Ru on 1L 1T-HfSe₂ (one adsorbed atom)
functional: transition-state theory on rev-vdW-DF2
remark: the same calculation in r2SCAN+rVV10 missed its lab check on barriers; assumes that the spin changes freely along the path; the prefactor is assumed, and may be tenfold off
rate per path of hopping in the easiest direction (25 °C): 1500 s⁻¹
rate per path of hopping in the easiest direction (100 °C): 160000 s⁻¹
rate per path of hopping in the easiest direction (250 °C): 3.6e+07 s⁻¹
rate per path of hopping in the easiest direction (400 °C): 7.7e+08 s⁻¹

alpha-alumina, Si atom occupying an Al lattice site complexed with a Zr atom occupying an Al lattice site, charge +1, spin 1/2, about C1 symmetry, nucleus: Al with 6 O at 1.84 to 1.98 Å, 3.57 Å from the atom with the most spin
functional: DD-PBE0 on HSE06 geometries
remark: this charge is never the stable one
net spin on the atom (in its Voronoi cell): 0.002 electrons

NbOI₂-structured monolayer TiOI₂, coherent switching, fixed cell
functional: DFT (LDA)
remark: not checked against measurements; rough, as the gap is nearly or fully closed; the gap closes away from the polar form, so it's sensitive to the k-mesh
switching barrier: 1.42 meV per 8-atom cell

zircon-type hafnium silicate, N atom occupying an O lattice site complexed with an Y atom occupying a Hf lattice site, defect charge 0, Cs point symmetry
functional: HSE06 at r2SCAN's lattice
bond length N-Si (at the defect): 1.768 Å

SiClCH₃* → SiCH₃* + Cl* on the Si-terminated Mo₅Si₃(110) surface
functional: harmonic transition-state theory on rev-vdW-DF2
remark: this method missed its lab check on barriers
log10 of the forward rate constant in s⁻¹ (200 °C): 5.2
log10 of the forward rate constant in s⁻¹ (300 °C): 6.5
log10 of the forward rate constant in s⁻¹ (400 °C): 7.5
log10 of the backward rate constant in s⁻¹ (300 °C, per site at unit coverages): 3.2

O atom adsorbed on Ir(211) at a F precoverage of 12.8 nm⁻², 1.09 nm² of surface per periodic cell
functional: rev-vdW-DF2
remark: the layer rearranges into a higher form than its reference, and a lower one may exist
shortest bond from adsorbate O to surface Ir: 1.89 Å

O interstitial near the interface of SiO₂ on the (0001) and (000-1) faces of 4H-SiC, model 3, 4H-SiC (0001) Si-face/SiO₂, interface 1, 5.6 Å into the 4H-SiC, charge +2 bonded to 1 C and 2 Si, charge -2 bonded to 4 Si
functional: HISS
remark: one site in one model; a charge may be bound only by the small cell; its depth differs with its charge; the same calculation in HSE06 missed its lab check
effective correlation energy U (charge 0): 3.49 eV
effective correlation energy U (charge -1): -2.01 eV

ZnInGaO4 (space group R3m), As on In's site, ordered model, charge +2, no free-carrier scattering, 1e20 defects/cm³
functional: r2SCAN + T-matrix and Boltzmann transport
remark: this method missed its lab check on dopants that give free carriers; the defect's scattering is probably a little low; the real, disordered material conducts heat much less well
mean phonon-defect scattering rate (0.5 THz): 0.024 ns⁻¹
mean phonon-defect scattering rate (1 THz): 0.35 ns⁻¹
mean phonon-defect scattering rate (1.5 THz): 1.7 ns⁻¹
mean phonon-defect scattering rate (2 THz): 5.0 ns⁻¹

aqueous conversion of [Mn(C3H2O4)(OH)(H2O)3]⁻ (trigonal bipyramidal, sextet, ligand bound by 1 carboxyl O) to [Mn(C3H2O4)(OH)(H2O)]⁻ (tetrahedral, sextet, ligand bound by 2 carboxyl O), balanced by liquid water; ligand, in any protonation state: malonate
functional: ωB97M-V/SMD//B3LYP-D4 with no outer waters
remark: not checked against measurements
standard Gibbs energy change at 25 °C: -13.5 kJ/mol

6-layer stack of MoS₂ in AbA BcB CaC AbA BcB AbA stacking, sites labeled bottom to top, uppercase for anions and lowercase for cations
functional: optB86b-vdW
remark: not checked against measurements
spacing between the facing atomic planes of layers 1 and 2 (from the bottom): 3.037 Å
spacing between the facing atomic planes of layers 2 and 3 (from the bottom): 3.035 Å
spacing between the facing atomic planes of layers 3 and 4 (from the bottom): 3.035 Å
spacing between the facing atomic planes of layers 4 and 5 (from the bottom): 3.035 Å
spacing between the facing atomic planes of layers 5 and 6 (from the bottom): 3.037 Å

added carbon atom in amorphous Ti₃₅Al₁₅N₅₀, mean of the supercells, without zero-point correction
functional: DFT-r2SCAN
remark: not checked against measurements; the glass itself settled at a saddle, which makes this unsure; an unconverged hop may be higher; for H in metallic glasses such barriers are mostly above the measured ones; a learned potential made the glass
activation energy of permeation (per atom, from diamond): 2.85 eV

h-La₂O₃(0001), bare, etch step Cl2(g) → Cl (on 1 La) + Cl (on 2 La and 1 O) (Cl2 breaking its Cl-Cl bond), computational cell spanning 1.20 nm² in the surface plane
functional: r2SCAN+rVV10
remark: not checked against measurements; no saddle was found; the molecule's bond ends only stretched, and its full parting wasn't followed
activation barrier (from the start of the path): 0.00 eV

Ru occupying Si sites at the coincidence-lattice interface of tetragonal WSi₂(110) against Ti-terminated TiN(111), most energetically favourable site, 1 impurity atom per 0.71 nm², cell matching 4:9, misorientation 0.2°, strain on TiN 1.2%/0.4%
functional: DFT-r2SCAN
remark: an idealized interface, with no sites tried inside the TiN
Voronoi volume of the Ru solute: 14.5 Å³

uncovered (0001) face of cobalt, surface Co atom (bonded to 9 Co, and to F of the adsorbate; level with the adsorbate-free surface's top heavy atom; one of 6 alike) beside the adsorbed product of the step WF5* → WF4* + F* (earlier: WF6 dissociates at its bond to F), coverage = 1.19/nm2
functional: RPBE ΔSCF on r2SCAN+rVV10 geometries
remark: its lab check passed, but had no case like this; the product may have lower forms; about the mean of a spin-split line
core-level Co 2p3/2 binding-energy shift (relative to the substrate's own line): -0.20 eV

tetragonal (P42/nmc) Hf0.25Zr0.75O2 with Y on 6.25% of the cation sites and compensating vacancies on 1.56% of the O sites, stress-free, one quasi-random Zr23Hf7Y2O63 cell
functional: DFT-PBEsol
remark: the same calculation in r2SCAN+rVV10 missed its lab check
energy relative to the polar Pca21 phase: 8.4 meV per formula unit

gaseous As(OMe)2, name: dimethoxoarsenic
functional: binary-encounter-Bethe (BEB) theory on G0W0 levels//ωB97X-D3(BJ)
remark: not checked against measurements
electron-impact ionization rate coefficient (Maxwellian electrons, kT = 2 eV): 4.3e-16 m³/s
electron-impact ionization rate coefficient (Maxwellian electrons, kT = 3 eV): 3e-15 m³/s
electron-impact ionization rate coefficient (Maxwellian electrons, kT = 5 eV): 1.8e-14 m³/s
electron-impact ionization rate coefficient (Maxwellian electrons, kT = 10 eV): 9.1e-14 m³/s

PtAl2 (space group Fm-3m), fluorite-type structure, under a constant hydrostatic pressure of 4 GPa, in tension along [100], other stresses relaxed, stress and strain counted from the hydrostatic state
functional: DFT-PBEsol
true tensile stress (at 1% tensile strain): 0.98 GPa
true tensile stress (at 2.5% tensile strain): 2.28 GPa
true tensile stress (at 5% tensile strain): 4.35 GPa
true tensile stress (at 7.5% tensile strain): 6.21 GPa

wurtzite GaN (space group P63mc), Fe on Ga's site next to Ge on Ga's site, charge +1, spin 5/2, about Cs symmetry, nucleus: Ga with 4 N at 1.93 to 1.99 Å, 3.18 Å from the atom with the most spin, mean of 2 alike
functional: DFT-HSE06
remark: the isotropic part lacks core polarization
principal ⁶⁹Ga hyperfine value (smallest in size): 5.43 MHz
principal ⁶⁹Ga hyperfine value (middle in size): 6.20 MHz
principal ⁶⁹Ga hyperfine value (largest in size): 8.95 MHz

antipolar Pbca-HfO₂ with 3.12% of the host cations replaced by aluminum and 3.12% by vanadium, 0 GPa, Hf₃₀AlVO₆₄ quasirandom supercell, single configuration
functional: DFT-PBEsol
remark: not checked against measurements
energy relative to the polar Pca21 phase: -9.1 meV per formula unit

CH₃CH₂I(a) → CH₃CHI(a) + H(a) on the Ru(0001) surface with a preadsorbed chlorine density of 5.9 atoms/nm², 1.02 nm² of surface per periodic cell
functional: harmonic transition-state theory on rev-vdW-DF2
remark: this method missed its lab check on clean surfaces' barriers; the barrier may be too high, as the path starts above the reactants' lowest state; any barrier to entering the layer is left out
log10 of the reaction probability per collision from the gas (300 °C, if the layer doesn't block it): -1.8

Ge–O bond cleavage by aqueous F⁻ in Ge(OH)₃-OSiH₃ (a cluster model of SiGe oxide), 1 extra explicit H2O, etchant concentration 1 mol/L, stepwise via adduct
functional: ωB97M-V/C-PCM//B3LYP-D4
remark: this method missed its lab check; with so few waters the separated reactants lie too high, so the etchant seems too reactive
Gibbs energy of the reactant complex relative to the separated reactants (25 °C): -16.6 kJ/mol
Gibbs energy of the first transition state relative to the separated reactants (Ge-F forms, 25 °C): -15.5 kJ/mol
Gibbs energy of the intermediate relative to the separated reactants (adduct, 25 °C): -42.9 kJ/mol
Gibbs energy of the second transition state relative to the separated reactants (Ge-O breaks, 25 °C): 11.1 kJ/mol
Gibbs energy of the product complex relative to the separated reactants (25 °C): -29.6 kJ/mol

tetragonal SrTiO3 (space group I4/mcm), Rh on Ti's site, charge 0, spin 1/2, about C1 symmetry, nucleus: Sr with 12 O at 2.64 to 2.88 Å, 3.36 Å from the atom with the most spin
functional: DD-PBE0 on HSE06 geometries
remark: some of the distortion may be the host's own
quadrupole coupling eQVzz/h of ⁸⁷Sr: -5.42 MHz
net spin on the atom (in its Voronoi cell): 0.001 electrons

an antiparallel bilayer of GaSe-type AlS on PtS2 in AbC BaaB stacking, sites lettered from the bottom, anions in capitals, strained to a common lattice
functional: rev-vdW-DF2
remark: not checked against measurements
energy relative to AbC AccA stacking: 3.59 meV per unit cell
interlayer spacing between the facing atomic planes: 3.042 Å
electrostatic potential step (vacuum above minus below): 164.0 mV
interlayer shear mode of rigid layers: 19.6 cm-1
interlayer breathing mode of rigid layers: 36.0 cm-1

hydroxyl-covered anatase TiO₂(001) with a terminal OH density of 4.7 × 10¹⁴ cm⁻², C atom (in C6H16N2Ti; bonded to 2 H, N and C; one of 2 alike) of the adsorbed product of the step O-H* + O-Ti(NEtMe)3* → (O)2Ti(NEtMe)2* + HNEtMe (earlier: Ti(NEtMe)4 binds at O-H and loses NEtMe as HNEtMe), coverage = 0.78/nm2
functional: r2SCAN on r2SCAN+rVV10 geometries
remark: the real surface's full reconstruction is left out; the product may have lower forms
Bader charge of C (ground state): 0.41 e
Bader charge of C (with the core hole, counting its charge): -0.73 e
adsorbate's gain of Bader electrons with the core hole (which overstates the charge transfer): 0.17
range of the initial-state C 1s shifts over the like atoms (highest less lowest): 0.09 eV

short-circuited Mo(110)/Hf₀.₅Zr₀.₅O₂(001)/Mo(110) capacitor with a polar Pca2_1 film, 8 cation planes thick, ordered alloy, bcc Mo strained to fit the film, abrupt single-domain model, polarization counted from cubic fluorite, with Al in place of the metal of the electrode's first plane at its top interface, polarized toward the top interface, planes counted from the interface that the polarization points away from
functional: r2SCAN+rVV10
remark: not checked against measurements
out-of-plane polar cation-anion offset in cation plane 2: 0.23 Å
out-of-plane polar cation-anion offset in cation plane 3: 0.25 Å
out-of-plane polar cation-anion offset in cation plane 4: 0.25 Å
out-of-plane polar cation-anion offset in cation plane 5: 0.25 Å
out-of-plane polar cation-anion offset in cation plane 6: 0.24 Å
out-of-plane polar cation-anion offset in cation plane 7: 0.24 Å

tungsten-doped rutile GeO₂ (P42/mnm), 2.08% Ge-site substitution, 7.5×10²⁰ cm⁻³, neutral dopant superlattice, lattice fixed at the undoped r2SCAN value, D2h site, without SOC
functional: DFT-r2SCAN
remark: the same calculation in HSE06 missed its lab check; another form is close in energy, and other methods may prefer it; dopant states pin the Fermi level, so the carrier count is an estimate
Fermi level above the valence band edge: 2.792 eV
rise of the absorption edge: 0.377 eV

monoclinic hafnium oxide, La atom occupying a Hf lattice site complexed with a Zr atom occupying a Hf lattice site, charge 0, spin 1/2, about C1 symmetry, nucleus: Hf with 7 O at 2.03 to 2.22 Å, 3.12 Å from the atom with the most spin
functional: PBEsol on HSE06 geometries
net spin on the atom (in its Voronoi cell): -0.003 electrons

Ti₂AlC (space group #194), Pt atom occupying a C lattice site
functional: RPBE on r2SCAN geometries
remark: not checked against measurements
solution energy (against bulk Pt and diamond): 5.00 eV

the gas-phase dissociative ionization e⁻ + P(NEtMe)2(OH) → P(NEtMe)(OH) + NEtMe⁺ (rearranged) + 2 e⁻
functional: B2GP-PLYP-D3(BJ)//ωB97X-D3(BJ)
remark: not checked against measurements
thermochemical threshold energy at 0 K: 8.18 eV

amorphous In-Ga-Zn oxide (In:Ga:Zn = 2:3:1), O atom (bonded to 1 Ga and 2 Zn; 3.08 Å from the defect) at an O vacancy (charge +2; the missing O was bonded to 2 In and 1 Ga; nearest metals In at 1.7 Å, Ga at 2.1 Å, In at 2.5 Å, Ga at 2.8 Å and Zn at 3.0 Å)
functional: DFT-r2SCAN
remark: not checked against measurements; a learned potential made the glass; includes a lasting rearrangement of the glass; without the cell's charged background, about 0.2 eV higher per unit of positive charge; with the core hole its sign may differ
initial-state O 1s binding-energy shift (relative to its element's mean in the defect-free film): 0.29 eV
initial-state O 1s binding-energy shift (relative to the same atom without the defect): 0.35 eV

aqueous cleavage of the Si-O bond of Si(C(CH3)3)(CH3)2-OSiH3 (a cluster model of a silylated oxide or low-k film) by OH⁻, 3 additional explicit water molecules, 1 M etchant, associative mechanism
functional: LC-ωPBE-D3(BJ)/SMD//B3LYP-D4
remark: this method missed its lab check
Gibbs energy barrier at 25 °C (largest rise from the reactants or any minimum reached first): 100.5 kJ/mol
log10 of the Eyring rate per bond in s⁻¹ (25 °C, 1 mol/L of etchant): -4.8

reaction 11 W(s) + W(C6H6)2(g) → 12 WC(s) + 6 H2(g)
functional: optB88-vdW//rev-vdW-DF2
remark: this method missed its lab check, putting depositions too far uphill
electronic reaction energy: -8.11 eV
reaction free energy with each gas at 1 bar (200 °C): -11.91 eV
reaction free energy with each gas at 1 bar (300 °C): -12.40 eV
reaction free energy with each gas at 1 bar (400 °C): -12.88 eV